Calculated properties

[rSCAN] Sc3LaB (Pm-3m): computed electronic band gap = 0.00 eV
[HSE06@PBE] ordered ZnSn0.5Ge0.5O3 (#146), biaxially strained by +1.5% in the (0001) plane (remark: doubtful: the step to a band edge, which was taken from another method's bands, may not hold here): computed electronic band gap = 2.72 eV